First-principles data

| crystal | system | functional | remark | result |
|---|---|---|---|---|
| CHCHCHCHCCHC adsorbed on the Ir (111) facet | - | r2SCAN+rVV10//rev-vdW-DF2 | the same calculation in rev-vdW-DF2 missed its lab check | E$_{f}$ (vs. CH$_{4}$(g), H$_{2}$(g)) 6.71 eV |
| amorphous Al2O3 with 7.2 OH per nm² | reaction O-H* + Ti(NMe2)4 → O-Ti(NMe2)3* + HNMe2 (Ti(NMe2)4 = tetrakis(dimethylamido)titanium), 1.11 nm² cell | rev-vdW-DF2//r2SCAN+rVV10 | not checked against measurements; one patch of a glass that a learned potential made; other bonds change too; the slab has a lower form | ΔE, separated reactants → separated products -1.76 eV |
| non-crystalline SiO$_{2}$ with 4.1 surface OH groups per square nanometer | reaction CoCp(CO)2 → Co(C5H5)(CO)* + CO (CoCp(CO)2 = dicarbonyl(cyclopentadienyl)cobalt), 1.45 nm² cell, gas at 10 Pa | transition-state theory on rev-vdW-DF2//r2SCAN+rVV10 | this method missed its lab check on sticking probabilities; one patch of a glass that a learned potential made; the slab has a lower form; with estimated vibrations | log10 of the forward rate constant from the adsorbed state (s⁻¹) at 250 °C -7.6 |
| HfO$_{2}$:(Al,Ta) in the polar Pca2₁ phase, on 12.5% and 12.5% of cation sites respectively | stress-free, one quasi-random Hf24Al4Ta4O64 cell, uniform polarization reversal through the tetragonal structure | DFT-LDA | the same calculation in r2SCAN+rVV10 missed its lab check; the tetragonal structure is no minimum here, so the path may pass by others; real films switch at far lower fields | intrinsic coercive field from the maximum slope of the switching path, forward 12.8 MV/cm; intrinsic switching field from the maximum slope of the energy path, backward 24.4 MV/cm |
| amorphous BN with sp² bonding | one Xe atom, at one cell's lowest site, centred 2.71 Å from the nearest atom of the undisturbed glass, closest contact Xe to N 3.07 Å | r2SCAN+rVV10 | not checked against measurements; the glass is a bond-switching model | solution energy (relative to the free gas, negative if bound) 0.78 eV; solution-energy zero-point correction ΔE$_{ZPE}$ 0.02 eV |
| added ruthenium atom in sp²-hybridized amorphous BN | charge +1, Fermi level at mid-gap, mean over cells' lowest sites | DD-PBE0 on r2SCAN geometries | not checked against measurements; the glass is a bond-switching model; the glass settled further in some cells; this method may prefer other sites | dissolution energy with respect to a free Ru atom -3.28 eV |
| the reaction Rh(cod)(Cp)* + O* → Rh(cyclo[CH2CH2CHCHCH2CHCHCH])(Cp)* + OH* on Rh(211) | cod: 1,5-cyclooctadiene | harmonic transition-state theory on rev-vdW-DF2 | this method missed its lab check on barriers | 200 °C forward rate constant per site at unit coverages, log10(k/s⁻¹) 1.2; 300 °C forward rate constant per site at unit coverages, log10(k/s⁻¹) 3.2; 400 °C forward rate constant per site at unit coverages, log10(k/s⁻¹) 4.7; log₁₀(k_−1/s⁻¹), reverse step, per site with θ = 1 for each reacting adsorbate, T = 300 °C -8.3 |
| bare TiN(100) vs. a-SiO$_{2}$, σ(OH) = 4.1 nm⁻² | initial uptake of bis(cyclopentadienyl)dihydridomolybdenum after the inhibitor aniline (100 Pa; a layer with a one-molecule gap in each cell wherever it stays), precursor at 10 Pa | transition-state theory on optB88-vdW//r2SCAN+rVV10 (no better than guessing on published processes) | r2SCAN+rVV10 missed its lab check on sticking probabilities; first steps on ideal surfaces, not a film's selectivity; one patch of a glass that a learned potential made; the slab has a lower form; this approach missed its lab check on selectivity; uptake on SiO2 may be too high; uptake on TiN(100) is rough | log₁₀ of the uptake-rate ratio of TiN(100) to SiO$_{2}$ at 350 °C -24.8 |
| Ti–O bond cleavage in Ti(OH)$_{3}$-OTi(OH)$_{3}$ (a cluster model of TiO$_{2}$) by H$_{2}$PO$_{4}$⁻ in aqueous solution | 3 further explicit waters, etchant at 1 mol/L, a path on which the metal first binds the new group | ωB97M-V/C-PCM//B3LYP-D4 | this method missed its lab check; the metal has fewer neighbors than in many solids, so may react far more easily than its film; the metal may hold too few waters; ωB97M-V's barriers on metals are below measured ones; forms with a further bridge, which can be much lower, were left out | free energy of activation ΔG$_{act}$ (25 °C, max. rise from reactants or any prior minimum) 73.9 kJ/mol; log10(k$_{Eyring}$/s⁻¹) per bond at 25 °C with 1 mol/L etchant -0.2 |
| cubic diamond (C) | carbon self-interstitial paired with hydrogen in an interstitial position (C$_{\mathrm{i}}$–H$_{\mathrm{i}}$), charge +1, Cs symmetry | PBEsol at r2SCAN's lattice | - | C-H bond distance at the defect site 1.028 Å |
| monoclinic HfO$_{2}$ | substitutional carbon impurity at the oxygen site paired with a substitutional nitrogen impurity at the oxygen site (C$_{\mathrm{O}}$–N$_{\mathrm{O}}$), charge 0, spin 1/2, on the O site with 4 Hf at a mean 2.20 Å and the O site with 3 Hf at a mean 2.08 Å, about C1 symmetry, nucleus: Hf with 6 O at 2.05 to 2.25 Å and 1 N at 2.55 Å, 3.87 Å from the atom with the most spin | DD-PBE0 on HSE06 geometries | this charge is never the stable one; the isotropic part lacks core polarization | ¹⁷⁷Hf Fermi contact hyperfine interaction 11.9 MHz; axial part (A∥ − A$_{iso}$)/2 of the ¹⁷⁷Hf hyperfine tensor 1.49 MHz |
| LiF(100) surface | reaction Li* + CH3CN(g) → Li(CH3CN)* at a top Li atom (originally bonded to 5 F), 1.18 nm² cell | rev-vdW-DF2//r2SCAN+rVV10 | not checked against measurements | reaction energy of ligand uptake -0.26 eV |
| gas-phase reaction Al(OiPr)3 + H2O → Al(OH)(OiPr)2 + iPrOH | - | ωB97M(2)//PBE0-D3(BJ) | not checked against measurements; the saddle lies below the separated products; the reactants first form a complex; the barrier from the reactants' complex may be much higher | enthalpy of activation at 298 K (one step, relative to separated reactants) -56.1 kJ/mol |
| cubic Y$_{2}$O$_{3}$ | substitutional lead impurity at the yttrium site (Pb$_{\mathrm{Y}}$), on the 8a site with 6 O neighbours at a mean 2.28 Å, in the growth that favours it most, with chemical potentials relative to the elements of -1.39 eV for Pb and -8.04 eV for Y | r2SCAN with HSE06 band edges | not checked against measurements | formation energy at the VBM for charge state +1 -1.63 eV; formation energy at the VBM for charge state 0 1.11 eV; formation energy at the VBM for charge state -1 3.54 eV; formation energy at the VBM for charge state -2 8.90 eV; formation energy at the VBM for charge state -3 14.48 eV; formation energy for E$_{F}$ in the middle of the band gap 0.71 eV |
| SiO$_{2}$-covered Si(001) (model #3) | Si dangling bond (backed by three Si, a centre of the Pb family) with added Cl (charge 0; 0.2 Å into the Si from the interface; nearest its centre are Si at 1.0 Å, Cl at 1.0 Å and Si at 2.7 Å) in a stack | PBEsol on HSE06 geometries | atoms' shifts narrowly missed their lab check; one small model of the interface | mean defect-induced chemical shift of the oxygen 1s binding energy (initial state, 3 atoms at 3.8 Å from the defect centre) -0.04 eV; mean defect-induced chemical shift of the silicon 2p binding energy (initial state, 2 atoms at 3.9 Å from the defect centre) -0.01 eV; mean defect-induced chemical shift of the silicon 2p binding energy (initial state, 2 atoms at 4.0 Å from the defect centre) 0.00 eV; defect-induced initial-state ΔE$_{B}$(O 1s) for one atom at a distance of 4.0 Å from the defect center -0.01 eV; defect-induced initial-state ΔE$_{B}$(O 1s) for one atom at a distance of 4.3 Å from the defect center -0.01 eV; defect-induced initial-state ΔE$_{B}$(Si 2p) for one atom at a distance of 4.6 Å from the defect center -0.02 eV |
| orthorhombic Hf0.5Zr0.5O2 between W(001) electrodes | O atom (bonded to 1 W at 1.96 Å and 2 Zr at 2.07 to 2.14 Å; 1.9 Å into the orthorhombic Hf0.5Zr0.5O2 from the electrode's outer plane that the polarization points away from) in a stack | r2SCAN ΔSCF | atoms' shifts narrowly missed their lab check; one small model of the interface; the shift's zero is unsure by a few tenths of an eV | ΔE$_{B}$(O 1s) relative to the average at 3–5.5 Å from the metal in orthorhombic Hf$_{0.5}$Zr$_{0.5}$O$_{2}$ -0.43 eV |